First-principles data

| formula | symmetry | method | result |
|---|---|---|---|
| NpTlBr5 | C2/c | r2SCAN+rVV10 | electron effective mass for density of states calculations 11 m_e; conduction band effective density of states Nc at 300 K 9.2e+20 cm⁻³; gap to the next-higher conduction band in the same spin channel 0.01 eV; effective mass of a hole (m*h) 2.9 m_e; hole density-of-states effective mass 2.9 m_e; valence-band effective DOS at 300 K 1.2e+20 cm⁻³ |
| ErTaO4 | P2/c | DFT (r2SCAN) | electron effective mass for density of states calculations 3.3 m_e; conduction band effective density of states Nc at 300 K 1.5e+20 cm⁻³; energy offset of the second conduction band from the first 0.12 eV; effective mass of a hole (m*h) 2.3 m_e; hole density-of-states effective mass 2.4 m_e; valence-band effective DOS at 300 K 9.1e+19 cm⁻³ |
| Ba2BiO4 | C2 | DFT (r2SCAN) | electron effective mass for density of states calculations 1.4 m_e; conduction band effective density of states Nc at 300 K 4.3e+19 cm⁻³; energy offset of the second conduction band from the first 0.02 eV; effective mass of a hole (m*h) 0.85 m_e; hole density-of-states effective mass 2.0 m_e; valence-band effective DOS at 300 K 7e+19 cm⁻³ |
| BeRbP | Pnma | r2SCAN+rVV10 | electron effective mass for density of states calculations 3.4 m_e; conduction band effective density of states Nc at 300 K 1.6e+20 cm⁻³; energy offset of the second conduction band from the first 0.00 eV; effective mass of a hole (m*h) 0.54 m_e; hole density-of-states effective mass 4.8 m_e; valence-band effective DOS at 300 K 2.6e+20 cm⁻³ |
| CsFe(SeO3)(SeO4) | R32 | r2SCAN+U | electron effective mass for density of states calculations 11 m_e; conduction band effective density of states Nc at 300 K 9.1e+20 cm⁻³; gap to the next-higher conduction band in the same spin channel 0.00 eV; effective mass of a hole (m*h) 42 m_e; hole density-of-states effective mass 26 m_e; valence-band effective DOS at 300 K 3.3e+21 cm⁻³ |
| Mn7P6O24 | P-1 | r2SCAN+U | electron effective mass for density of states calculations 2.1 m_e; conduction band effective density of states Nc at 300 K 7.4e+19 cm⁻³; gap to the next-higher conduction band in the same spin channel 0.16 eV; ΔE from CBM to opposite-spin CBM 2.38 eV; effective mass of a hole (m*h) 5.5 m_e; hole density-of-states effective mass 6.0 m_e |
| RuK2O4 | Pnma | DFT (r2SCAN) | electron effective mass for density of states calculations 18 m_e; conduction band effective density of states Nc at 300 K 1.9e+21 cm⁻³; gap to the next-higher conduction band in the same spin channel 0.00 eV; hole density-of-states effective mass 20 m_e; valence-band effective DOS at 300 K 2.2e+21 cm⁻³; E(VB) − E(VB−1) in the spin channel of the valence-band maximum 0.00 eV |
| C8H12Br4 | P21/c | r2SCAN+rVV10 | electron effective mass for density of states calculations 3.8 m_e; conduction band effective density of states Nc at 300 K 1.8e+20 cm⁻³; energy offset of the second conduction band from the first 0.00 eV; effective mass of a hole (m*h) 3.0 m_e; hole density-of-states effective mass 4.4 m_e; valence-band effective DOS at 300 K 2.3e+20 cm⁻³ |
| RbH3FPO4 | Pna21 | DFT (r2SCAN) | electron effective mass for density of states calculations 0.53 m_e; conduction band effective density of states Nc at 300 K 9.6e+18 cm⁻³; energy offset of the second conduction band from the first 0.87 eV; effective mass of a hole (m*h) 17 m_e; hole density-of-states effective mass 18 m_e; valence-band effective DOS at 300 K 1.8e+21 cm⁻³ |
| C13H11FeNO | P-1 | r2SCAN+rVV10 | electron effective mass for density of states calculations 10 m_e; conduction band effective density of states Nc at 300 K 8.2e+20 cm⁻³; energy offset of the second conduction band from the first 0.03 eV; hole density-of-states effective mass 33 m_e; valence-band effective DOS at 300 K 4.7e+21 cm⁻³; E(VB) − E(VB−1) 0.00 eV |
| Sn2SiS4 | P21/c | r2SCAN+rVV10 | electron effective mass for density of states calculations 1.3 m_e; conduction band effective density of states Nc at 300 K 3.5e+19 cm⁻³; energy offset of the second conduction band from the first 0.13 eV; effective mass of a hole (m*h) 1.9 m_e; hole density-of-states effective mass 3.2 m_e; valence-band effective DOS at 300 K 1.5e+20 cm⁻³ |
| Na2C2O4N8·3H2O | C2 | DFT (r2SCAN) | electron effective mass for density of states calculations 30 m_e; conduction band effective density of states Nc at 300 K 4e+21 cm⁻³; energy offset of the second conduction band from the first 0.55 eV; effective mass of a hole (m*h) 43 m_e; hole density-of-states effective mass 21 m_e; valence-band effective DOS at 300 K 2.3e+21 cm⁻³ |